First-principles data

- first transition state in the aqueous cleavage of the Si-C bond of Si(OSiH3)3-CH3 (a cluster model of a low-k organosilicate) by HF with H3O⁺, 3 further explicit waters, etchant at 1 mol/L, its parts already together, associative path; at this point: Si-F forms and H transfer: B3LYP-D4/C-PCM Si-C distance (bond to the leaving group) 1.855 Å, magnitude of the imaginary frequency 132 cm-1, Si-F distance (forming bond) 2.120 Å, angle between the forming bond and the bond to the leaving group 83 degrees
- amorphous In-Ga-Zn-O (In:Ga:Zn = 3:1:1), O atom (bonded to 2 In, 1 Ga and 1 Zn; 2.77 Å from the defect) at interstitial H (charge -1; as a hydroxyl; nearest metals In at 2.7 Å, In at 2.8 Å, In at 2.9 Å, Ga at 2.9 Å and Zn at 3.1 Å): HSE06 on r2SCAN geometries (remark: such values missed their lab check; a learned potential made the glass; it may ionize in a larger cell; metals trap two of the electrons, and in HSE06 such forms are almost never as stable as charge +1; includes a lasting rearrangement of the glass) quadrupole coupling C_Q of ¹⁷O -2.79 MHz
- nickel at the coincidence-lattice interface between the (001) faces of Mo and TiN, one solute atom per 0.79 nm², matched at 8:9 surface cells, rotated by 45°, TiN strained by -0.7% and -0.7%: r2SCAN (remark: this method missed its lab check; an idealized interface, with no sites tried inside the TiN) Rice-Wang change in the work of separation per solute atom (negative if embrittling) (solute on the TiN fracture surface) 3.98 eV, change in the work of separation per area (solute on the TiN fracture surface) 0.80 J/m²
- Al(CH3CH(CH2)CH3)2(Me-amd) adsorbed on Al-terminated RuAl(100), Me-amd: N,N'-dimethylacetamidinate: rev-vdW-DF2 zero-point energy change on adsorption 0.02 eV, net Bader charge on the adsorbate -0.71 e, work function change on adsorption (one adsorbate per 1.61 nm²) -0.58 eV, highest harmonic wavenumber of the adsorbate 3053 cm-1